Simulation summary

At the r2SCAN+rVV10 level, orthorhombic Ta2PdTe5 in #63 shows a Pd 4d PDOS per atom integrated over occupied states of 9.2, an occupied Pd 4d band center relative to the Fermi level of -3.78 eV, a Ta 5d PDOS per atom integrated over occupied states of 4.0, an occupied Ta 5d band center relative to the Fermi level of -2.97 eV, a Te 5s PDOS per atom integrated over occupied states of 1.8 and an occupied Te 5s band center relative to the Fermi level of -11.58 eV.
At the r²SCAN level, the 193Ir Mössbauer spectrum of monoclinic Co3Rh2Ir4 in #12 shows a ⟨δ⟩ relative to Ir metal of 0.59 mm/s.